Simulation summary

compound; space group; system; theory; remark; result
SnTiHf2S6Se2; Cm, no. 8; -; DFT (PBEsol); -; near-Fermi-level density of states (DOS, window half-width ≈ 0.4 eV) 0.204 states/eV per atom
purple plague (AuAl2); Fm-3m; -; SCAN; -; near-Fermi-level density of states (DOS, window half-width ≈ 0.4 eV) 0.286 states/eV per atom
Zr3HfSTe7; P3m1, no. 156; Y atom occupying a Hf lattice site (YHf), 1 in 4; rVV10; -; near-Fermi-level density of states (DOS, window half-width ≈ 0.4 eV) 0.288 states/eV per atom
CaMg2InO; P4/mmm; -; DFT (PBEsol); -; "near-Fermi-level density of states (DOS, window half-width ≈ 0.4 eV) 0.327 states/eV per atom; largest normal-mode wavenumber at the simulation cell's Brillouin-zone center 342.0 cm^-1; G_H 32.26 GPa; Hill-averaged Young's modulus 82.64 GPa; ν_VRH 0.281"
Ru3Nb2Ca; P4/mmm, no. 123; W atom occupying a Nb lattice site (WNb), 1 in 8; hybrid DFT (HSE06); -; near-Fermi-level density of states (DOS, window half-width ≈ 0.4 eV) 0.484 states/eV per atom
Cu2Ni; P-3m1, no. 164; -; r2SCAN+rVV10; -; near-Fermi-level density of states (DOS, window half-width ≈ 0.4 eV) 0.635 states/eV per atom
SrNi2Ge; P63/mmc; -; r2SCAN+rVV10; -; near-Fermi-level density of states (DOS, window half-width ≈ 0.4 eV) 0.569 states/eV per atom
Al5Cu4Ru; Cm, no. 8; neutral H interstitial defect (H_i), 30-atom cell; hybrid DFT (HSE06); -; near-Fermi-level density of states (DOS, window half-width ≈ 0.4 eV) 0.245 states/eV per atom
AgPt9Y2; P4/mmm, no. 123; neutral Y vacancy (VY), 24-atom cell; DFT (PBEsol); -; near-Fermi-level density of states (DOS, window half-width ≈ 0.4 eV) 0.881 states/eV per atom
Bi2GaZr3Hf3; P-62m, no. 189; -; MS1; -; "near-Fermi-level density of states (DOS, window half-width ≈ 0.4 eV) 0.412 states/eV per atom; E_mix (ref. Hf6GaBi2 and Zr6GaBi2, both P-62m) -47.39 meV/atom"
Al2Ga3P2Sb3; R3m, no. 160; neutral antisite Sb on the Ga sublattice (SbGa) (next to 1 P and 3 Sb), 30-atom cell; DFT (LDA); doubtful: the average over energy may be far from the value at the Fermi level itself, and can even change the other way; near-Fermi-level density of states (DOS, window half-width ≈ 0.4 eV) 0.122 states/eV per atom
Nb4SiC2; Cmcm; In substituting for Si, 1 in 6; hybrid DFT (HSE06); -; near-Fermi-level density of states (DOS, window half-width ≈ 0.4 eV) 0.313 states/eV per atom
BiPd6La; P4/mmm, no. 123; neutral Pd vacancy (VPd) (next to 4 La and 8 Pd), 32-atom cell; DFT (PBEsol); -; near-Fermi-level density of states (DOS, window half-width ≈ 0.4 eV) 0.378 states/eV per atom
BiSnAg4; F-43m, no. 216; neutral Sn vacancy (VSn), 24-atom cell; DFT (r2SCAN); -; near-Fermi-level density of states (DOS, window half-width ≈ 0.4 eV) 0.335 states/eV per atom
Y3CaSi8; P-4m2, no. 115; neutral Y vacancy (VY) (site 2 of 2), 48-atom cell; r2SCAN+SOC; -; near-Fermi-level density of states (DOS, window half-width ≈ 0.4 eV) 0.334 states/eV per atom
Ir2RhGa6; P-3m1; -; DFT (LDA); -; near-Fermi-level density of states (DOS, window half-width ≈ 0.4 eV) 0.424 states/eV per atom
SnIn2Mg9; P4/mmm, no. 123; Cd atom occupying a Mg lattice site (CdMg) (site 1 of 4), 1 in 36; BEEF-vdW; -; near-Fermi-level density of states (DOS, window half-width ≈ 0.4 eV) 0.408 states/eV per atom
IrMo5V6; Immm, no. 71; -; DFT (r2SCAN); -; near-Fermi-level density of states (DOS, window half-width ≈ 0.4 eV) 0.559 states/eV per atom
WNb3HfC5; R3m, no. 160; vanadium atom occupying a Hf lattice site, 1 in 4; DFT (PBEsol); doubtful: the cells may differ in a second way, such as a distortion that only some of them made, so their differences needn't come from the stated change; near-Fermi-level density of states (DOS, window half-width ≈ 0.4 eV) 0.360 states/eV per atom
Sn2Ga3PtY3; P31m, no. 157; -; HISS; -; near-Fermi-level density of states (DOS, window half-width ≈ 0.4 eV) 0.383 states/eV per atom
Zr8C4O3; C2/m; neutral Zr vacancy (next to 3 C and 2 O), 30-atom cell; HISS; -; near-Fermi-level density of states (DOS, window half-width ≈ 0.4 eV) 0.231 states/eV per atom
NbCo4Ni; F-43m; Ta substituting for Nb, 1 in 4; DFT (PBEsol); -; "near-Fermi-level density of states (DOS, window half-width ≈ 0.4 eV) 1.462 states/eV per atom; spin polarization near E_F -54.05 %; total magnetic moment per cell 15.49 μB; maximum site-projected spin moment 1.004 μB"
Ti4Ag4Cu4AlGa3; P-43m; -; DFT (r2SCAN); -; "near-Fermi-level density of states (DOS, window half-width ≈ 0.4 eV) 0.501 states/eV per atom; E_mix (ref. TiAgCuAl and TiAgCuGa, both F-43m) -0.146 meV/atom"
SnZrSe4; -; Ga atom occupying a Sn lattice site (GaSn) in a sheet, 16.7% Ga; MVS; -; near-Fermi-level density of states (DOS, window half-width ≈ 0.4 eV) 0.323 states/eV per atom
Pt2RuNb; P4/mmm, no. 123; -; DFT (PBEsol); -; near-Fermi-level density of states (DOS, window half-width ≈ 0.4 eV) 0.575 states/eV per atom
AlCoRuNb; P4mm, no. 99; -; DFT (r2SCAN); not the ground state; "near-Fermi-level density of states (DOS, window half-width ≈ 0.4 eV) 0.457 states/eV per atom; spin polarization near E_F 37.14 %; maximum site-projected spin moment 1.709 μB"
Ga4In4Mg; I4/mmm, no. 139; -; hybrid DFT (HSE06); -; near-Fermi-level density of states (DOS, window half-width ≈ 0.4 eV) 0.356 states/eV per atom
beta-TcCl3; -; neutral interstitial Cl (Cl_i), 32-atom cell; rev-vdW-DF2; -; near-Fermi-level density of states (DOS, window half-width ≈ 0.4 eV) 0.663 states/eV per atom
GaFe6Ge; P-6m2, no. 187; neutral Fe vacancy (VFe) (site 2 of 2), 24-atom cell; OFR2; -; "near-Fermi-level density of states (DOS, window half-width ≈ 0.4 eV) 0.680 states/eV per atom; spin polarization near E_F -22.20 %; total magnetic moment per cell 37.13 μB; maximum site-projected spin moment 2.298 μB"
Al3LaGe2; P63/mmc, no. 194; neutral H interstitial defect (H_i), 48-atom cell; hybrid DFT (HSE06); -; near-Fermi-level density of states (DOS, window half-width ≈ 0.4 eV) 0.327 states/eV per atom
Fe4SrBaSe8; P4/m, no. 83; -; DFT (r2SCAN); not the ground state; "near-Fermi-level density of states (DOS, window half-width ≈ 0.4 eV) 0.485 states/eV per atom; spin polarization near E_F 58.05 %; maximum site-projected spin moment 2.824 μB"
Ni2SnSeS2; C2/m, no. 12; -; HSE12s; -; near-Fermi-level density of states (DOS, window half-width ≈ 0.4 eV) 0.099 states/eV per atom